First-principles data

(1 1 0) CuPdSc<sub>2</sub> surface (No. 123), thickness t = 6.9 Å; DFT-HSE06; calculated band gap 0.00 eV
(1 0 0) AgVZr surface (No. 129), thickness t = 10.7 Å; DFT-r2SCAN; calculated band gap 0.00 eV
(1 0 0) AlGaBaTe<sub>4</sub> surface (No. 125), thickness t = 12.6 Å; HSE12; calculated band gap 2.42 eV
MgS<sub>2</sub>C<sub>2</sub>O<sub>6</sub>F<sub>6</sub> (No. 148), freestanding sheet, 2L; LAK; calculated band gap 7.66 eV
ordered Cr<sub>3</sub>Sn<sub>0.5</sub>Si<sub>0.5</sub> (No. 200); HISS; calculated band gap 0.00 eV
ordered In<sub>0.5</sub>Ga<sub>0.5</sub>Sb (No. 156); optB88-vdW; calculated band gap 0.00 eV; vs experiment: In0.5Ga0.5Sb (alloy, F-43m): band gap 0.34 eV
orthorhombic Pt<sub>3</sub>Si; HSEsol; calculated band gap 0.00 eV
Sn<sub>3</sub>K<sub>2</sub>Te<sub>5</sub> (No. 12); DFT-HSE06; calculated band gap 0.32 eV
(1 1 0) V<sub>5</sub>Sb<sub>4</sub> surface (No. 87), thickness t = 20.7 Å; DFT-PBEsol; calculated band gap 0.00 eV
(1 1 0) SnRuVTi surface (No. 216), thickness t = 4.4 Å; PBEsol+SOC; calculated band gap 0.00 eV
(0 1 0) AlGa<sub>2</sub>P<sub>2</sub>Sb surface (No. 8), thickness t = 8.0 Å; DFT-HSE06; calculated band gap 1.73 eV
PbMg<sub>2</sub>S<sub>3</sub>, (11-20) slab, about 8 Å thick, orientation given in the ordered crystal's axes, with mercury in place of the outermost lead; HSE03; calculated band gap 1.46 eV